Compound  Functional  Remark  Allen–Feldman (AF) thermal conductivity at T = 300 K [W/mK]  Thermal diffusivity a (T = 300 K) [mm²/s]
InGeSe glass (atomic ratio In:Ge:Se = 17:15:68)  r2SCAN+rVV10  a learned potential made the glass; this method failed its lab check; its conductivities tend to be low  0.155  0.115
Si–Ca–O glass (22.2 at.% Si, 16.7 at.% Ca and 61.1 at.% O)  r2SCAN+rVV10  a learned potential made the glass; this method failed its lab check; its conductivities tend to be low  0.816  0.413
Al–Si–Hf–O glass (17.8 at.% Al, 10.2 at.% Si, 8.3 at.% Hf and 63.7 at.% O)  r2SCAN+rVV10  a learned potential made the glass; this method failed its lab check; its conductivities tend to be low  0.869  0.390
amorphous Zn56Hf24Zr11In9 oxide  r2SCAN+rVV10  a learned potential made the glass; this method failed its lab check; its conductivities tend to be low  0.785  0.302
InAsTe glass (atomic ratio In:As:Te = 12:38:50)  r2SCAN+rVV10  a learned potential made the glass; this method failed its lab check; its conductivities tend to be low  0.132  0.107
Zn–Al–O glass (33.6 at.% Zn, 13.1 at.% Al and 53.3 at.% O)  r2SCAN+rVV10  a learned potential made the glass; this method failed its lab check; its conductivities tend to be low  0.747  0.288
Sn–Al–O glass (23.6 at.% Sn, 11.6 at.% Al and 64.7 at.% O)  r2SCAN+rVV10  a learned potential made the glass; this method failed its lab check; its conductivities tend to be low  0.890  0.352
amorphous Al38Nb30Mg18Hf14 oxide  r2SCAN+rVV10  a learned potential made the glass; this method failed its lab check; its conductivities tend to be low  0.920  0.385
GeSbSe glass (atomic ratio Ge:Sb:Se = 38:26:36)  r2SCAN+rVV10  a learned potential made the glass; this method failed its lab check; its conductivities tend to be low  0.182  0.129
GeAsTe glass (atomic ratio Ge:As:Te = 27:20:53)  r2SCAN+rVV10  a learned potential made the glass; this method failed its lab check; its conductivities tend to be low  0.138  0.111
Ti–Pb–W–O glass (28 at.% Ti, 2.7 at.% Pb, 2.7 at.% W and 66.7 at.% O)  r2SCAN+rVV10  a learned potential made the glass; this method failed its lab check; its conductivities tend to be low  0.983  0.388
Si–Ca–B–O glass (29.2 at.% Si, 3.1 at.% Ca, 2.4 at.% B and 65.2 at.% O)  r2SCAN+rVV10  a learned potential made the glass; this method failed its lab check; its conductivities tend to be low  0.899  0.523
amorphous Sb25Ge21Se54  r2SCAN+rVV10  a learned potential made the glass; this method failed its lab check; its conductivities tend to be low  0.160  0.119
amorphous Hf71Al16Ta8Zr5 oxide  r2SCAN+rVV10  a learned potential made the glass; this method failed its lab check; its conductivities tend to be low  0.839  0.331
Bi–Pb–Zn–O glass (27.2 at.% Bi, 10.4 at.% Pb, 5.6 at.% Zn and 56.8 at.% O)  r2SCAN+rVV10  a learned potential made the glass; the cells have voids; this method failed its lab check; its conductivities tend to be low  0.388  0.207
Sn–Mg–O glass (25.9 at.% Sn, 11.1 at.% Mg and 63 at.% O)  r2SCAN+rVV10  a learned potential made the glass; this method failed its lab check; its conductivities tend to be low  0.857  0.341
C:H glass (74 at.% C and 26 at.% H, 2.023 g/cm3)  r2SCAN+rVV10  a learned potential made the glass; this method failed its lab check; its conductivities tend to be low  1.29  0.726
Zn–Al–Ga–Mg–O glass (23.1 at.% Zn, 15.8 at.% Al, 3.2 at.% Ga, 3.2 at.% Mg and 54.8 at.% O)  r2SCAN+rVV10  a learned potential made the glass; this method failed its lab check; its conductivities tend to be low  0.855  0.336
Si–Ca–O–N glass (39.4 at.% Si, 2.5 at.% Ca, 11.6 at.% O and 46.5 at.% N)  r2SCAN+rVV10  a learned potential made the glass; this method failed its lab check; its conductivities tend to be low  1.29  0.632
amorphous Ta73Hf19La8 oxide  r2SCAN+rVV10  a learned potential made the glass; this method failed its lab check; its conductivities tend to be low  0.665  0.298
GeTeSe glass (atomic ratio Ge:Te:Se = 27:17:56)  r2SCAN+rVV10  a learned potential made the glass; this method failed its lab check; its conductivities tend to be low  0.136  0.111
GeSbSeS glass (atomic ratio Ge:Sb:Se:S = 18:45:6:31)  r2SCAN+rVV10  a learned potential made the glass; this method failed its lab check; its conductivities tend to be low  0.158  0.116
Al–Zr–Hf–O–N glass (23.6 at.% Al, 10.9 at.% Zr, 7.6 at.% Hf, 29 at.% O and 29 at.% N)  r2SCAN+rVV10  a learned potential made the glass; this method failed its lab check; its conductivities tend to be low  0.927  0.392
Al–Hf–O glass (19 at.% Al, 17.5 at.% Hf and 63.5 at.% O)  r2SCAN+rVV10  a learned potential made the glass; this method failed its lab check; its conductivities tend to be low  0.893  0.352
Si–Mg–Ge–O glass (23.6 at.% Si, 7.1 at.% Mg, 5 at.% Ge and 64.3 at.% O)  r2SCAN+rVV10  a learned potential made the glass; the cells have voids; this method failed its lab check; its conductivities tend to be low  0.855  0.462
Si–O–N glass (35.6 at.% Si, 50.9 at.% O and 13.5 at.% N)  r2SCAN+rVV10  a learned potential made the glass; this method failed its lab check; its conductivities tend to be low  0.916  0.544
In–Zn–Al–O glass (32.3 at.% In, 4.5 at.% Zn, 4.1 at.% Al and 59.1 at.% O)  r2SCAN+rVV10  a learned potential made the glass; this method failed its lab check; its conductivities tend to be low  0.773  0.307
InGeSe glass (atomic ratio In:Ge:Se = 8:20:72)  r2SCAN+rVV10  a learned potential made the glass; this method failed its lab check; its conductivities tend to be low  0.143  0.110
amorphous Al40Sn40In20 oxide  r2SCAN+rVV10  a learned potential made the glass; this method failed its lab check; its conductivities tend to be low  0.852  0.347
SbSeS glass (atomic ratio Sb:Se:S = 23:51:26)  r2SCAN+rVV10  a learned potential made the glass; this method failed its lab check; its conductivities tend to be low  0.142  0.108
amorphous Si51Ca31P18 oxide  r2SCAN+rVV10  a learned potential made the glass; this method failed its lab check; its conductivities tend to be low  0.731  0.388
Hf–Si–Al–O glass (20.7 at.% Hf, 7.2 at.% Si, 6.5 at.% Al and 65.6 at.% O)  r2SCAN+rVV10  a learned potential made the glass; this method failed its lab check; its conductivities tend to be low  0.726  0.310